Computed values

- Ca2AlF8 (C2/m): GGA-PBEsol Debye temperature derived from elastic moduli 422.8 K
- GaInPt4Y2 (No. 164), Zn-for-Pt substitution (next to 3 Ga, 4 Pt and 4 Y), 6.25% Zn doping: HSE density of states within about 0.4 eV of the Fermi energy 0.428 states/eV per atom
- Pt7Ru5 (No. 8), neutral C in an interstitial position, 36-atom simulation cell: r²SCAN density of states within about 0.4 eV of the Fermi energy 0.972 states/eV per atom
- CuSn4 (No. 125), (101) surface plane, thickness t = 6.4 Å: N12 density of states within about 0.2 eV of the Fermi energy 0.467 states/eV per atom